Computed values

## Nb3Mo3Al2C4 [P3m1]
HISS results
density of states within about 0.4 eV of the Fermi energy: 0.418 states/eV per atom

## YB [R-3m, no. 166], neutral Y-site vacancy (V_Y), 28-atom cell
DFT-r2SCAN results
density of states within about 0.4 eV of the Fermi energy: 0.661 states/eV per atom